First-principles data

AsS2Se3Zr4 in C2/m by r2SCAN+D3(BJ)-ATM (remark: doubtful: it includes the strain energy of another functional's geometry) → formation energy per atom -1.6 eV per atom
AgO6V2 in P-1 by PET-OMat-S (machine-learned potential) → cell volume per atom 15 Å³ per atom